CeRh2Ge2 (I4/mmm) by DFT (r2SCAN) → heat of formation -0.9 eV/atom
Li2LaYTe4 (P2/m) by r2SCAN+rVV10 → heat of formation -1.6 eV/atom